Simulation summary

Q: What does r2SCAN+rVV10 give for Fm-3m Ir(110) on P-43m Cu3TaS4(110) (remark: this method failed a lab check: work of separation)?
A: The work of separation is 2.28 J/m².

Task: estimate the r2SCAN+rVV10 result for Fe(110) on BaWO4(001) (scheelite structure) (remark: this method failed a lab check: a work of adhesion's change between two substrates).
Answer: work of separation 1.08 J/m², work of adhesion (at most twice the metal's surface energy) 1.08 J/m² and contact angle 128 degrees

Q: What does r2SCAN+rVV10 with HSE06 band edges give for GaN (101̄0) (P6₃mc) on NdNbO₄ (110) (C2/c), fit 2 (remark: 4f levels left out)?
A: The valence offset (film less substrate) is 1.27 eV and the conduction offset (film less substrate) is -0.720 eV.

Task: estimate the r2SCAN+rVV10 result for BAs (110) (F4̄3m)/GeTe (110) (Fm3̄m).
Answer: work of separation 0.968 J/m², shortest distance across 2.05 Å and interface dipole 0.487 eV